Calculated properties

Q: What does DFT-HSE06 give for PbSiAs2 [I-42d]?
A: The calculated band gap is 0.28 eV.

Task: estimate the HSE06+D3(BJ) result for C6H4N2Se [No. 14] (pressure: 1.5 GPa).
Answer: calculated band gap 4.20 eV